InGaSe2, sheet by DFT (PBE) (remark: doubtful) → ionisation energy 6.0 eV
NbMo (R-3m) by MACE-MPA-0 (machine-learned potential) → V/N 17 A^3/atom